Computed values

perovskite compound PbTiO3, epitaxial (110) film, 0% misfit strain, single-domain P1 phase, pseudocubic frame with a ≤ b, at 0 K and constant strain by r²SCAN+rVV10 with PBEsol's Born charges and ε∞ (remark: this method missed its lab check; the cell is polar, so this may be a frozen ferroelectric's response; r2SCAN+rVV10 missed a lab check of how strain shifts anatase's soft mode) -> induced OOP polarization at 1 MV/cm (dielectrically softer sense) 7.99 μC cm⁻², out-of-plane W_st at 1 MV/cm (softer field polarity) 4.17 J/cm³